Calculated properties

gamma-Bi2MoO6, temperature: 900, bands: hse06, carriers: electrons, doping: 19
functional: phonons at Γ and the response to a field (r2SCAN)
relative permittivity εr (static, AMSET input): 40.4
effective polar optical phonon energy: 47 meV

Cu2SiO3 (Cmc2_1)
functional: phonons at Γ and the response to a field (r2SCAN)
relative permittivity εr (static, AMSET input): 7.7
effective polar optical phonon energy: 50 meV

CdZnSb2 (P21/c)
functional: phonons at Γ and the response to a field (r2SCAN)
relative permittivity εr (static, AMSET input): 29.3
effective polar optical phonon energy: 12 meV

CoSbS (Pbca), temperature: 900, bands: hse06, carriers: electrons, doping: 19
functional: phonons at Γ and the response to a field (r2SCAN)
relative permittivity εr (static, AMSET input): 26.4
effective polar optical phonon energy: 30 meV

Y3GaTe6 (Cmc2_1), temperature: 900, bands: hse06, carriers: holes, doping: 19
functional: phonons at Γ and the response to a field (r2SCAN)
relative permittivity εr (static, AMSET input): 14.8
effective polar optical phonon energy: 22 meV

PdS2 (C2/c), temperature: 600, carriers: electrons, doping: 19
functional: phonons at Γ and the response to a field (r2SCAN+rVV10)
relative permittivity εr (static, AMSET input): 18.7
effective polar optical phonon energy: 22 meV

NaSb5Te8 (P2/m), temperature: 600, bands: hse06, carriers: holes, doping: 19
functional: phonons at Γ and the response to a field (r2SCAN+rVV10)
relative permittivity εr (static, AMSET input): 114.8
effective polar optical phonon energy: 16 meV

CaAg2GeTe4 (I-42m), temperature: 900, bands: hse06, carriers: holes, doping: 19
functional: phonons at Γ and the response to a field (r2SCAN)
relative permittivity εr (static, AMSET input): 10.9
effective polar optical phonon energy: 19 meV

Sb4Se5S (R3m), temperature: 600, bands: hse06, carriers: holes, doping: 19
functional: phonons at Γ and the response to a field (r2SCAN+rVV10)
relative permittivity εr (static, AMSET input): 149.9
effective polar optical phonon energy: 23 meV

ordered Ba0.5Ca0.5CdSnP2 (R3m), temperature: 600, bands: hse06, carriers: holes, doping: 19
functional: phonons at Γ and the response to a field (r2SCAN)
relative permittivity εr (static, AMSET input): 25.4
effective polar optical phonon energy: 30 meV

HfBr2 (P6_3/mmc), temperature: 600, bands: hse06, carriers: holes, doping: 19
functional: phonons at Γ and the response to a field (r2SCAN+rVV10)
relative permittivity εr (static, AMSET input): 9.4
effective polar optical phonon energy: 25 meV

Na2Ni3O7 (P-1), temperature: 600, bands: hse06, carriers: holes, doping: 19
functional: phonons at Γ and the response to a field (r2SCAN+U+rVV10)
relative permittivity εr (static, AMSET input): 10.2
effective polar optical phonon energy: 46 meV

Sb2Te3 (Pnma), temperature: 600, bands: hse06, carriers: electrons, doping: 19
functional: phonons at Γ and the response to a field (r2SCAN+rVV10)
relative permittivity εr (static, AMSET input): 97.2
effective polar optical phonon energy: 15 meV

CsInSb4 (Pnma), temperature: 600, bands: hse06, carriers: electrons, doping: 19
functional: phonons at Γ and the response to a field (r2SCAN)
relative permittivity εr (static, AMSET input): 11.9
effective polar optical phonon energy: 11 meV

YScTe2Se2 (P2_1/c), temperature: 600, bands: hse06, carriers: electrons, doping: 19
functional: phonons at Γ and the response to a field (r2SCAN)
relative permittivity εr (static, AMSET input): 27.5
effective polar optical phonon energy: 23 meV

CdSbAs (I2_12_12_1), temperature: 900, bands: hse06, carriers: holes, doping: 19
functional: phonons at Γ and the response to a field (r2SCAN)
relative permittivity εr (static, AMSET input): 22.6
effective polar optical phonon energy: 11 meV

KGaSb4 (Pnma), temperature: 600, bands: hse06, carriers: holes, doping: 19
functional: phonons at Γ and the response to a field (r2SCAN+rVV10)
relative permittivity εr (static, AMSET input): 13.7
effective polar optical phonon energy: 16 meV

AcAs (Fm-3m), temperature: 600, bands: hse06, carriers: electrons, doping: 19
functional: phonons at Γ and the response to a field (r2SCAN+rVV10)
relative permittivity εr (static, AMSET input): 39.7
effective polar optical phonon energy: 22 meV

KInSb3P (P2_1/m)
functional: phonons at Γ and the response to a field (r2SCAN)
relative permittivity εr (static, AMSET input): 13.3
effective polar optical phonon energy: 20 meV

Ge3TeSe2 (Pnma), temperature: 600, bands: hse06, carriers: electrons, doping: 19
functional: phonons at Γ and the response to a field (r2SCAN+rVV10)
relative permittivity εr (static, AMSET input): 20.1
effective polar optical phonon energy: 23 meV

Sr2BiI (Fd-3m), temperature: 900, bands: hse06, carriers: electrons, doping: 19
functional: phonons at Γ and the response to a field (r2SCAN+rVV10)
relative permittivity εr (static, AMSET input): 11.7
effective polar optical phonon energy: 15 meV

Ag2CdNiO4 (P2/c), temperature: 600, bands: hse06, carriers: electrons, doping: 19
functional: phonons at Γ and the response to a field (r2SCAN+U)
relative permittivity εr (static, AMSET input): 13.8
effective polar optical phonon energy: 37 meV

CdP (Pbca), temperature: 900, bands: hse06, carriers: electrons, doping: 19
functional: phonons at Γ and the response to a field (r2SCAN+rVV10)
relative permittivity εr (static, AMSET input): 22.0
effective polar optical phonon energy: 19 meV

Cu3TaTe4 (P-42m), temperature: 600, bands: hse06, carriers: holes, doping: 19
functional: phonons at Γ and the response to a field (r2SCAN+rVV10)
relative permittivity εr (static, AMSET input): 13.4
effective polar optical phonon energy: 7 meV

ordered In0.5Ga0.5Te0.5Se0.5 (R3m), temperature: 600, bands: hse06, carriers: electrons, doping: 19
functional: phonons at Γ and the response to a field (r2SCAN+rVV10)
relative permittivity εr (static, AMSET input): 10.1
effective polar optical phonon energy: 25 meV

Zn3As2Se6 (I-43m), temperature: 900, bands: hse06, carriers: electrons, doping: 19
functional: phonons at Γ and the response to a field (r2SCAN)
relative permittivity εr (static, AMSET input): 8.5
effective polar optical phonon energy: 26 meV

CaAl2Si2-type BaCd2As2
functional: phonons at Γ and the response to a field (r2SCAN+rVV10)
relative permittivity εr (static, AMSET input): 20.2
effective polar optical phonon energy: 23 meV

AgZn2GaTe4 (I-42m), temperature: 600, bands: hse06, carriers: holes, doping: 19
functional: phonons at Γ and the response to a field (r2SCAN)
relative permittivity εr (static, AMSET input): 11.3
effective polar optical phonon energy: 24 meV

CdAs4 (P4_12_12), temperature: 300, bands: hse06, carriers: holes, doping: 19
functional: phonons at Γ and the response to a field (r2SCAN+rVV10)
relative permittivity εr (static, AMSET input): 22.4
effective polar optical phonon energy: 10 meV

1T-SnSe2, temperature: 300, carriers: holes, doping: 20
functional: phonons at Γ and the response to a field (r2SCAN+rVV10)
relative permittivity εr (static, AMSET input): 16.6
effective polar optical phonon energy: 27 meV

ZnSb2 (P2_1/c), temperature: 900, bands: hse06, carriers: electrons, doping: 19
functional: phonons at Γ and the response to a field (r2SCAN)
relative permittivity εr (static, AMSET input): 15.0
effective polar optical phonon energy: 17 meV

Bi6TeO12 (R-3), temperature: 900, bands: hse06, carriers: electrons, doping: 19
functional: phonons at Γ and the response to a field (r2SCAN)
relative permittivity εr (static, AMSET input): 25.9
effective polar optical phonon energy: 50 meV